{"compound": "low-density non-crystalline InGaZnO4 (mass density 4.75 g/cm³)", "system": "O atom (bonded to 1 In, 1 Ga and 2 Zn at 1.90 to 2.48 Å), non-defective cell, melt-quench realization 2", "method": "HSE06 on r2SCAN geometries", "remark": "such values missed their lab check; a learned potential made the glass", "¹⁷O quadrupole coupling constant (C_Q) [MHz]": 3.08}